Zr2Al5Si (space group #55) by r2SCAN => volume per atom 16.8 Å³/atom
LaMgAuGa (space group F-43m) by r2SCAN => volume per atom 22.8 Å³/atom
Y5AsSe5 (space group #12) by r2SCAN+rVV10 => volume per atom 25.7 Å³/atom
RbMgRuBr6 (space group P312) by r2SCAN+rVV10 => volume per atom 32.5 Å³/atom
Mn3V3Se8 (space group #166) by r2SCAN => volume per atom 21.9 Å³/atom
Ti3Si2 (space group #127) by r2SCAN => volume per atom 15.1 Å³/atom
Zr3Ru2Si4 (space group #12) by r2SCAN => volume per atom 16.4 Å³/atom
Li4MnWO6 (space group #5) by r2SCAN+U => volume per atom 9.4 Å³/atom
CuNi4Se8 (space group F-43m) by r2SCAN => volume per atom 19.2 Å³/atom
MgZnSi (space group Pnma) by r2SCAN => volume per atom 16.9 Å³/atom
TlMg4Mn6O15 (space group #155) by r2SCAN+U => volume per atom 11.0 Å³/atom
Pt3Ag4 (space group #12) by r2SCAN => volume per atom 16.3 Å³/atom